Simulation summary

a bilayer of SnSSe (Se-Sn-S from the bottom) on HfSe2 midway between AbC AbC and AbC BcA stacking, sites lettered from the bottom, anions in capitals, strained to a common lattice by rev-vdW-DF2 (remark: not checked against measurements) -> electrostatic potential step (vacuum above minus below) -363.5 mV